Simulation summary

the dissociation of IrCl(CO)$_{2}$* into IrCl(CO)* and CO* on the Ir(111) surface precovered with CO at 3.9 nm⁻² (surface cell area 1.03 nm²) was studied in rev-vdW-DF2 (remark: this method missed its lab check on clean surfaces' barriers; the barrier may be too high, as the path starts above the reactants' lowest state), where its activation energy (E$_{a}$) relative to the adsorbed reactant state equals 0.44 eV, its reverse activation barrier from the separately adsorbed products equals 0.56 eV and its ΔE$_{a}$,app (covered − clean), with gas-phase reference states equals 0.32 eV.
Within RPBE//rev-vdW-DF2, CCHCHC(O)CHC(ads) → CHCHC(ads) + CCHCO(ads) on Rh(111) is found to have an activation energy (E$_{a}$) relative to the adsorbed reactant state of 0.66 eV.
Within RPBE//rev-vdW-DF2, the reaction cyclo[C(CHCH)CHCHCHCHCH]* → cyclo[C(CHCH)CCHCHCHCH]* + H* on Mo(321) is found to have an activation energy (E$_{a}$) relative to the adsorbed reactant state of 1.14 eV.
the reaction (Cp)* → cyclo[CCHCHCHCH]* + H* on Al-terminated γ-TiAl(110) was studied in r2SCAN+rVV10//rev-vdW-DF2 (remark: the same calculation in rev-vdW-DF2 missed its lab check; the slab's lower magnetic state isn't used), where its activation energy (E$_{a}$) relative to the adsorbed reactant state equals 1.05 eV.
Within rev-vdW-DF2, SiH$_{2}$Cl$_{2}$(a) → SiH$_{2}$Cl(a) + Cl(a) on the Si-terminated (110) face of Mo$_{3}$Si (remark: this method missed its lab check) is found to have an activation energy (E$_{a}$) relative to the adsorbed reactant state of 0.31 eV and a transition-state energy referenced to the vapour-phase reactant of -1.25 eV.
the reaction CHCHCCHCHO* → CCHCCHCHO* + H* on Ru(0001) was studied in optB88-vdW//rev-vdW-DF2 (remark: the same calculation in rev-vdW-DF2 missed its lab check), where its activation energy (E$_{a}$) relative to the adsorbed reactant state equals 0.37 eV.
the TaN(10$\bar{1}$1) surface reaction C$_{2}$H$_{5}$* → CH$_{3}$CH* + H* (ε phase, N-terminated slab) was studied in rev-vdW-DF2 (remark: this method missed its lab check), where its activation energy (E$_{a}$) relative to the adsorbed reactant state equals 0.80 eV.
CH$_{2}$CCHCCH$_{2}$(a) → CH$_{2}$CCHCCH(a) + H(a) on the Al-terminated (100) face of RuAl was studied in rev-vdW-DF2 (remark: this method missed its lab check), where its activation energy (E$_{a}$) relative to the adsorbed reactant state equals 0.95 eV.
the bond scission of adsorbed CH$_{2}$C(CH$_{2}$)N that gives CH$_{2}$CN* and CH$_{2}$* on the Si-terminated (111) surface of CoSi$_{2}$ was studied in RPBE//rev-vdW-DF2, where its activation energy (E$_{a}$) relative to the adsorbed reactant state equals 1.78 eV.
the splitting of surface-bound C$_{2}$H$_{6}$ into 2 surface-bound CH$_{3}$ fragments on aluminum-terminated Al$_{3}$Ti(110) was studied in RPBE//rev-vdW-DF2, where its activation energy (E$_{a}$) relative to the adsorbed reactant state equals 2.90 eV and its transition-state energy referenced to the vapour-phase reactant equals 2.98 eV.
the reaction Ni(iPr-amd)2* → Ni(CH3CH(CH2)NC(CH3)NCH(CH3)CH3)(iPr-amd)* + H* on Al/Ni-terminated NiAl(110) precovered with 21.9 Ni per nm² (1.64 nm² cell, iPr-amd: N,N'-diisopropylacetamidinate) was studied in r2SCAN+rVV10//rev-vdW-DF2 (remark: the same calculation in rev-vdW-DF2 missed its lab check on clean surfaces' barriers; may include the slab's own magnetism; the barrier may be far too high, as the path may not begin at the reactant's lowest pose), where its activation energy (E$_{a}$) relative to the adsorbed reactant state equals 0.80 eV.
Within r2SCAN+rVV10//rev-vdW-DF2, iodine transfer to the surface (TiI4* → TiI3* + I*) on Si-terminated C54-TiSi2(111) with an initial Cl adatom density of 10.3 nm⁻² (in-plane cell area 1.36 nm²) (remark: the same calculation in rev-vdW-DF2 missed its lab check on clean surfaces' barriers; the surface itself rearranges; the layer rearranges into a lower form than its reference; it may split as it lands; the layer has a lower arrangement that the search missed; counts from the reactant's rearranged layer; the top may be too high, as its layer is in a higher form than the reactant's; may include a further rebuilding of the surface) is found to have an activation energy (E$_{a}$) relative to the adsorbed reactant state of 1.48 eV.
SiClCH3* → SiCH3* + Cl* on Ni/Si-terminated NiSi(111) was studied in optB88-vdW//rev-vdW-DF2 (remark: the same calculation in rev-vdW-DF2 missed its lab check), where its activation energy (E$_{a}$) relative to the adsorbed reactant state equals 0.36 eV.
Within RPBE//rev-vdW-DF2, PH$_{3}$* → PH$_{2}$* + H* on Co/Si-terminated CoSi(100) (remark: the saddle is mainly another motion than the bond's breaking) is found to have an activation energy (E$_{a}$) relative to the adsorbed reactant state of 0.86 eV and a transition-state energy referenced to the vapour-phase reactant of -0.29 eV.
the reaction SiClN(CH3)2* → N(CH3)2* + SiCl* on Ru/Si-terminated CsCl-type RuSi(110) was studied in r2SCAN+rVV10//rev-vdW-DF2 (remark: the same calculation in rev-vdW-DF2 missed its lab check), where its activation energy (E$_{a}$) relative to the adsorbed reactant state equals 1.11 eV.
MoO(NH$_{2}$)(OH)* → MoO$_{2}$(NH$_{2}$)* + H* on the Mo/N-terminated β-Mo$_{2}$N(001) surface was studied in RPBE//rev-vdW-DF2, where its activation energy (E$_{a}$) relative to the adsorbed reactant state equals 0.90 eV.
the reaction Al(C2H5)2(dmap)* → Al(C2H5)(dmap)* + C2H5* on Al-terminated θ-CuAl2(001) (dmap: 1-dimethylamino-2-propoxide) was studied in RPBE//rev-vdW-DF2 (remark: the barrier may be far too high, as the path may not begin at the reactant's lowest pose), where its activation energy (E$_{a}$) relative to the adsorbed reactant state equals 0.85 eV and its transition-state energy referenced to the vapour-phase reactant equals 0.71 eV.
Within RPBE//rev-vdW-DF2, CH$_{3}$N(a) → CH$_{3}$(a) + N(a) on the Al-terminated (110) face of Al$_{3}$Ta is found to have an activation energy (E$_{a}$) relative to the adsorbed reactant state of 2.03 eV.
Within RPBE//rev-vdW-DF2, CH$_{2}$OH* → HCHO* + H* on N/Ti-terminated TiN(100) is found to have an activation energy (E$_{a}$) relative to the adsorbed reactant state of 0.73 eV.
Within r2SCAN+rVV10//rev-vdW-DF2, the bond scission of adsorbed COOH that gives CO* and OH* on the Si-terminated (10$\bar{1}$2) surface of NbSi$_{2}$ (remark: the same calculation in rev-vdW-DF2 missed its lab check; the surface itself rearranges) is found to have an activation energy (E$_{a}$) relative to the adsorbed reactant state of 0.98 eV.
CH$_{3}$F* → CH$_{3}$* + F* on Al/Ir-terminated IrAl(110) was studied in optB88-vdW//rev-vdW-DF2 (remark: the same calculation in rev-vdW-DF2 missed its lab check), where its activation energy (E$_{a}$) relative to the adsorbed reactant state equals 0.86 eV and its transition-state energy referenced to the vapour-phase reactant equals 0.51 eV.
Al(CH$_{3}$)$_{3}$Cl(ads) → Al(CH$_{3}$)$_{2}$Cl(ads) + CH$_{3}$(ads) on W(110) was studied in optB88-vdW//rev-vdW-DF2 (remark: the same calculation in rev-vdW-DF2 missed its lab check; a bond is so stretched that an adsorbate may be little more than its pieces; the barrier may be far too high, as the path may not begin at the reactant's lowest pose; the path may not begin at the reactant's pose), where its activation energy (E$_{a}$) relative to the adsorbed reactant state equals 1.37 eV.
Within rev-vdW-DF2, the reaction CH2CHCH2* → CH2CHCH* + H* on Ni-terminated δ-Ni2Si(100) (axes b < a < c) (remark: this method missed its lab check) is found to have an activation energy (E$_{a}$) relative to the adsorbed reactant state of 0.92 eV.
the reaction cyclo[CH(O)CH2CH2CHCHCH2CH2CH]* → cod* + O* on Cu(111) (cod: 1,5-cyclooctadiene) was studied in rev-vdW-DF2 (remark: this method missed its lab check), where its activation energy (E$_{a}$) relative to the adsorbed reactant state equals 0.75 eV.
bond scission in adsorbed AlH(N(CH$_{3}$)$_{3}$) yielding the adsorbates AlH and N(CH$_{3}$)$_{3}$ on the Ni(111) facet was studied in optB88-vdW//rev-vdW-DF2 (remark: the same calculation in rev-vdW-DF2 missed its lab check; only an estimate, as no saddle converged; further bonds break past the saddle), where its activation energy (E$_{a}$) relative to the adsorbed reactant state equals 1.20 eV.
the surface reaction SiCl$_{3}$I* → SiCl$_{2}$I* + Cl* on the Si-terminated PtSi(011) surface (axes b < a < c) was studied in r2SCAN+rVV10//rev-vdW-DF2 (remark: the same calculation in rev-vdW-DF2 missed its lab check; further bonds break past the saddle), where its activation energy (E$_{a}$) relative to the adsorbed reactant state equals 0.46 eV and its transition-state energy referenced to the vapour-phase reactant equals -0.07 eV.
Within rev-vdW-DF2, Co(C$_{2}$H$_{4}$)Cl* → CoCl* + C$_{2}$H$_{4}$* on Al/Co-terminated CoAl(110) (remark: this method missed its lab check) is found to have an activation energy (E$_{a}$) relative to the adsorbed reactant state of 0.48 eV.